When the (0001) surface of Hf5ZnSb3 (P63/mcm) is calculated with r2SCAN, the surface energy is 1.55 J/m².